Simulation summary

[DFT-r2SCAN] Ta-terminated rock-salt TaN(111) / L12 Al3Sc(111) junction, lower crystal first, 13:4 ratio of surface cells, max. strain 1.6%, 14° between close-packed directions of adjacent crystals (remark: an idealized interface): net charge per unit area of the bottom TaN from Bader analysis = -2.5 e/nm², net Bader charge per unit area on the top Al3Sc = 2.5 e/nm²